Calculated properties

Ac4PoTe5 [Pmc21], start: r²SCAN; G0W0@r2SCAN; least direct gap by G0W0 from r2SCAN 1.21 eV; excess of the least direct gap over the band gap by G0W0 from r2SCAN 0.00 eV
TlPa3O8 [P-3m1]; HSE06; theoretical least direct gap 3.56 eV
K2CuSb [Cmcm, No. 63]; HSE06; volume 33.2 Å³ per atom
RbK2SeF [Pna2_1, No. 33]; r2SCAN; volume 28.3 Å³ per atom
Y3GaS2 [Immm]; r2SCAN; formation energy -1.79 eV per atom
barium diiodide [P4_2/mnm, No. 136]; HSE06; theoretical band gap 4.86 eV
Sr2Ni2BN3 [P4/mmm, No. 123]; r2SCAN (remark: the magnetic order is undecided); net magnetic moment 0.16 μB per atom
Ba2HfTiO6 [Fm-3m], (100) surface; r2SCAN; surface energy 1.18 J/m²